Computed values

aqueous cleavage of the Si-Si bond of SiH2-SiH2 in the ring SiH2(SiH2)4 (a cluster model of amorphous silicon) by HF, direct mechanism with no adduct intermediate, 3 additional explicit waters, etchant concentration 1 mol/L | r2SCAN-D4/SMD//B3LYP-D4 (remark: this method missed its lab check) | Gibbs energy of the reactant complex relative to the separated reactants (25 °C): 27.8 kJ/mol | Gibbs energy of the transition state relative to the separated reactants (Si-F forms, Si-Si breaks and 4 H transfers, 25 °C): 102.7 kJ/mol | Gibbs energy of the product complex relative to the separated reactants (25 °C): -41.5 kJ/mol
F⁻-containing aqueous H₂O₂ oxidation of the Si-C bond of Si(OSiH₃)₂(OH)-CH₃ (cluster model of a low-k dielectric organosilicate), extra explicit H2O: 3, etchant: 1 M and preassociated, oxidation: multistep | ωB97M-V/SMD//B3LYP-D4 (remark: this method missed its lab check) | Gibbs energy of the reactant complex relative to the separated reactants (25 °C): 16.2 kJ/mol | Gibbs energy of the intermediate relative to the separated reactants (adduct, 25 °C): 70.2 kJ/mol | Gibbs energy of the product complex relative to the separated reactants (25 °C): -326.9 kJ/mol